Computed values

Crystal & Space group & Case & Theory & Remark & Result & lab value \\
\hline
TaFe$_{2}$P$_{2}$ & P$\bar{3}$m1, trigonal & - & DFT-PBEsol & - & ΔE$_{f}$ -0.7 eV/atom & - \\
Mn$_{2}$O$_{3}$ & R$\bar{3}$c, rhombohedral & - & DFT-PBEsol & - & lattice parameter a 4.783 Å; c-axis lattice parameter 13.60 Å; crystallographic density D$_{x}$ 5.840 g/cc; mean nearest-neighbor separation 1.903 Å & a = 5.04, c = 14.12 Å (corundum); Mn2O3 (cubic, Ia-3): density 4.81 g/cm³ (specific gravity) \\
Rb2Al2BiAsH2 & Pm & -0.8% uniaxial strain along [010] & DFT-PBEsol & - & cell volume per atom 25 Å^3/atom & - \\
WTaSiGe$_{3}$ & C2, monoclinic & - & DFT-PBEsol & - & electronic DOS in a window of about ±0.2 eV centered on the Fermi energy 0.468 states/eV per atom & - \\
Na$_{2}$LiSbTe$_{4}$ & I$\bar{4}$, tetragonal & - & SevenNet-l3i5 (machine-learned potential) & - & ΔE$_{f}$ -0.5 eV/atom & - \\
wolframite-type MgWO4 & P2/c & +1% biaxial strain in the (001) plane, other dimensions held & DFT-r2SCAN & - & electron effective mass m* 2.24 m_0 & - \\
CrMnAs$_{2}$ & Pmn2$_{1}$, orthorhombic & - & HSEsol & doubtful: it relaxed to a cell whose proportions differ from the given one's by over 8% & calculated E$_{gap}$ 0.0 eV & - \\
W$_{2}$Ir$_{3}$Ru$_{3}$ & P$\bar{3}$m1, trigonal & - & DFT-HSE06 & - & lowest optical phonon frequency at Γ (imaginary shown as negative) 108.8 cm-1 & - \\
ordered RbCu$_{3}$Sn$_{0.5}$Ge$_{0.5}$ & R3m, rhombohedral & - & r2SCAN-L & - & electronic DOS in a window of about ±0.2 eV centered on the Fermi energy 0.238 states/eV per atom & - \\
C$_{10}$H$_{3}$Br$_{2}$Cl$_{2}$IN$_{2}$ & P1, triclinic & 1 GPa & HSE06+D3 & - & calculated E$_{gap}$ 4.1 eV & - \\
Ti$_{5}$WPt$_{4}$ & P4/mmm, tetragonal & - & DFT-PBEsol & - & electronic DOS in a window of about ±0.2 eV centered on the Fermi energy 1.078 states/eV per atom & - \\
ordered In$_{0.25}$Al$_{0.75}$Sb$_{0.625}$As$_{0.375}$ & P3m1, trigonal & (0001) in-plane biaxial strain of -1% & DFT-r2SCAN & - & strong-absorption edge at α = 10 × 10⁴ cm⁻¹ 2.516 eV; 589 nm reflectivity 33.62 %; refractive index at a wavelength of 589 nm 3.749; absorption index k at 589 nm 0.197; refractive index at a wavelength of 193 nm 1.084; absorption index k at 193 nm 2.401 & - \\
Hf$_{3}$NiCo$_{2}$ & P$\bar{3}$m1, trigonal & - & DFT-PBEsol & - & magnetization M 0.1 μB/atom & - \\
AlNbO$_{4}$ & P2$_{1}$2$_{1}$2, orthorhombic & - & DFT-PBEsol & - & cell volume per atom 10 Å^3/atom & - \\
Ta$_{3}$WO$_{6}$ & R3, rhombohedral & - & DFT-PBEsol & - & lattice parameter a 4.803 Å; c-axis lattice parameter 16.75 Å; crystallographic density D$_{x}$ 12.25 g/cc; mean nearest-neighbor separation 2.096 Å & - \\
VZnGa$_{2}$ & I$\bar{4}$m2, tetragonal & [001] axis strained uniaxially by +2.4% & DFT (LDA) & - & electronic DOS in a window of about ±0.2 eV centered on the Fermi energy 0.443 states/eV per atom; mean Fermi speed 3.944 10⁵ m/s; strain-induced change in total energy 5.137 meV/atom; axial stress under uniaxial loading (tensile positive) 5.128 GPa & - \\
Zr3TaSe8 & P-3m1 & - & DFT-HSE06 & doubtful: it includes the strain energy of another functional's geometry & ΔE$_{f}$ -1.4 eV/atom & - \\
Ni3Au4 & I4/mmm & -1.2% uniaxial strain along [100] & PET-OMat-S (machine-learned potential) & - & strain-induced change in total energy 0.220 meV/atom; axial stress under uniaxial loading (tensile positive) -0.442 GPa & - \\
CrPt & P4/mmm, tetragonal & - & DFT-r2SCAN & - & magnetization M 0.0 μB/atom & - \\
Pb$_{5}$SnSe$_{6}$ & P$\bar{3}$m1, trigonal & ε$_{biax}$ = +3% in the (11$\bar{2}$0) plane, all other strains zero & DFT-HSE06 & doubtful: two programs disagree under PBEsol & strain-induced change in total energy 18.82 meV/atom & - \\
CO2 & R-3m & at 1 GPa & r2SCAN+D3(BJ) & - & strong-absorption edge at α = 10 × 10⁴ cm⁻¹ 8.402 eV; 589 nm reflectivity 5.176 %; refractive index at a wavelength of 589 nm 1.589; absorption index k at 589 nm 0.000; refractive index at a wavelength of 193 nm 1.829; absorption index k at 193 nm 0.000 & CO2 (cubic) at ambient pressure: refractive index 1.4 (at 589 nm, solid CO2) \\
ordered In$_{0.875}$Ga$_{0.125}$P$_{0.625}$Sb$_{0.375}$ & R3m, rhombohedral & (0001) in-plane biaxial strain of +1.5% & r2SCAN+SOC & - & strain-induced change in total energy 4.707 meV/atom; mean biaxial stress (tension positive) 1.732 GPa & - \\
Zr$_{2}$Ag$_{2}$Mg$_{3}$Sn & Fmmm, orthorhombic & keeping the Zr$_{2}$Ag$_{2}$In$_{3}$Sn lattice & DFT-r2SCAN & - & electronic DOS in a window of about ±0.2 eV centered on the Fermi energy 0.611 states/eV per atom & - \\
tetragonal Cr$_{2}$B & - & 3 GPa & DFT-HSE06 & - & electronic DOS in a window of about ±0.2 eV centered on the Fermi energy 0.373 states/eV per atom & - \\
Cu3POSe3 & Cm & - & r2SCANh & - & calculated E$_{gap}$ 1.1 eV & - \\
Sr$_{2}$Ti$_{2}$Sb$_{2}$OF$_{2}$ & I4/mmm, tetragonal & - & PET-OMat-S (machine-learned potential) & - & lowest optical phonon frequency at Γ (imaginary shown as negative) 67.59 cm-1 & - \\
AlNi & C2/m, monoclinic & (001) in-plane biaxial strain of +1.5% & DFT (LDA) & - & calculated E$_{gap}$ 0.0 eV & unstrained AlNi (CsCl structure, Pm-3m): band gap 0 eV (metallic, no gap) \\
HfZrTaSe$_{6}$ & R3, rhombohedral & - & TASK & - & 589 nm reflectivity 36.36 %; refractive index at a wavelength of 589 nm 3.214; absorption index k at 589 nm 1.564; refractive index at a wavelength of 193 nm 2.287; absorption index k at 193 nm 1.750 & - \\
CrNi$_{2}$ & Pnma, orthorhombic & - & DFT-PBEsol & - & θ$_{D}$ from elastic constants 512.2 K & - \\
Au3In3S3Te2Se & Cm & - & DFT-PBEsol & - & cell volume per atom 28 Å^3/atom & - \\
MnRhCoAl & P$\bar{4}$3m, cubic & - & DFT-PBEsol & - & crystallographic density D$_{x}$ 8.197 g/cc; mean nearest-neighbor separation 2.506 Å; lattice parameter a 5.824 Å & - \\
ZrTi$_{2}$PdNi$_{3}$P$_{4}$ & Pm, monoclinic & - & DFT-r2SCAN & - & minimum first-shell distance around Zr 2.603 Å; maximum distance from Zr to its first-shell neighbors 2.928 Å & - \\